a 5-atom W cluster on α-cristobalite SiO2(101) with 4.9 Si-CH3 per nm², lowest form found, unreacted with the surface
functional: PBEsol
remark: the same calculation in r2SCAN+rVV10 missed its lab check
energy per atom relative to the bulk metal: 4.07 eV
binding energy per atom against free atoms (positive if bound): 5.07 eV

gas-phase dissociative electron attachment e⁻ + GeH2Me2 → GeHMe2 + H⁻
functional: CCSD(T)//ωB97X-D3(BJ)
remark: not checked against measurements
thermochemical threshold energy at 0 K: 2.93 eV

scandium-doped wurtzite GaN (25% of cation sites), (0001) film under +1% biaxial strain, one quasirandom Ga36Sc12N48 supercell, lowest of the unconstrained polarization-reversal paths found, 48 f.u. reversed
functional: HSE06 on r²SCAN+rVV10 geometries
calculated band gap (at the transition state): 3.27 eV

zinc and silicon co-doped AlN, hexagonal BN-like polymorph with planarity enforced, 4.17% and 4.17% of cation sites respectively, 0 GPa, Al44Zn2Si2N48 quasirandom supercell, single configuration
functional: PBEsol
remark: not checked against measurements
lattice constant a: 3.297 Å
lattice constant c: 4.164 Å

electron-impact cracking of WClBr2 gas to WClBr⁺ + Br + 2e⁻
functional: PBE0-D3(BJ)//ωB97X-D3(BJ)
remark: not checked against measurements
thermochemical threshold energy at 0 K: 11.75 eV

gas-phase dissociative electron attachment e⁻ + SnMe3(NCO) → SnMe3⁻ + NCO
functional: r²SCAN-D4//ωB97X-D3(BJ)
remark: not checked against measurements
thermochemical threshold energy at 0 K: 2.51 eV

gas-phase dissociative ionization e⁻ + AlH3(thf) → AlH2(thf) + H⁺ + 2 e⁻, thf: tetrahydrofuran
functional: CCSD(T)//ωB97X-D3(BJ)
remark: not checked against measurements
thermochemical threshold energy at 0 K: 17.32 eV

(010) β-Ga2O3 hydroxylated to 5.8 bridging and 5.8 terminal OH/nm², surface Ga atom (bonded to 4 O; 3.4 Å below the surface's top heavy atom; one of 4 alike)
functional: HSE06 ΔSCF on r²SCAN+rVV10 geometries
remark: its lab check passed, but had no case like this; its calibration, in a metal, may not carry over
core-level Ga 2p3/2 binding energy (from the vacuum level, calibrated to one measured line): 1122.84 eV